Within LC-ωPBE-D3(BJ)/SMD//B3LYP-D4 with no outer waters, the aqueous conversion of [Fe(SO3)(H2O)5]⁺ (octahedral, sextet, ligand bound by 1 O) to [Fe(HSO3)(OH)(H2O)4]⁺ (octahedral, sextet, ligand bound by 1 O, protonated at O) (balanced by liquid water; ligand, in any protonation state: sulfite) (remark: not checked against measurements) is found to have a standard Gibbs energy change at 25 °C of 6.8 kJ/mol.
Within LAK ΔSCF on r2SCAN geometries, a Ga atom (with a share of the trapped electrons; neighbours O at 1.88, 1.91 and 1.95 Å; nearest metal Ga at 2.56 Å; 1.7 Å from the defect) at an O vacancy (charge 0; the missing O was bonded to 1 In and 2 Ga; nearest metals Ga at 1.7 Å, Ga at 1.7 Å, In at 2.5 Å, In at 2.9 Å and Ga at 3.2 Å) in amorphous In-Ga oxide (In:Ga = 1:1) (remark: not checked against measurements; a learned potential made the glass) is found to have a core-level Ga 2p binding-energy shift (relative to its element's mean in the defect-free film) of -0.62 eV.
Within optB88-vdW//r2SCAN+rVV10, the reaction MoO2Cl2 → MoO2Cl* + Cl* at a full inhibitor layer of acetylacetone (enol) (bound by Hacac → C5H7O2* + ½ H2; 2.4 per nm²), less one molecule per cell, on bare Pt(111) (1.67 nm² cell) (remark: not checked against measurements) is found to have a transition-state energy (relative to the separated reactants) of -1.51 eV, an activation barrier (from the adsorbed state) of 0.09 eV, a shift of the transition-state energy by the inhibitor (inhibited less uninhibited surface, each at its best site) of -0.40 eV and a reaction energy (from the separated reactants to the adsorbed products) of -1.61 eV.
Within DFT-r2SCAN, P at the Σ3(110) twist GB in bcc Mo (1.19 solute atoms/nm²) (remark: this method missed its lab check) is found to have a segregation energy from its most stable site in bulk Mo (negative if bound) (most stable site) of -0.43 eV.